First-principles data

Task: estimate the r²SCAN+rVV10 result for orthorhombic C5H9FN2O3 in P212121.
Answer: energy above the convex hull 164 meV atom⁻¹, E_coh per atom 4.54 eV per atom and crystallographic density Dx 1.51 g/cm3